* Ba₃Sr₃Sb₂N₂ (P6₃/mmc): r2SCAN+rVV10 average volume per atom 30.0 Å^3/atom
* Co₃F₈·2H₂O (P1̄): r2SCAN+U average volume per atom 10.4 Å^3/atom
* CsOH (Pnma): r2SCAN average volume per atom 18.6 Å^3/atom
* Sr₂NiP (R3m): r2SCAN+rVV10 average volume per atom 28.0 Å^3/atom
* IrInSb (F4̄3m): r2SCAN average volume per atom 21.5 Å^3/atom
* Zr₂V₄Zn₃C₃ (C2/c): r2SCAN average volume per atom 12.9 Å^3/atom
* BaSmFe₂O₅ (P4/mmm): r2SCAN+U average volume per atom 13.1 Å^3/atom
* BaAg₂In₄ (Cmmm): r2SCAN average volume per atom 26.6 Å^3/atom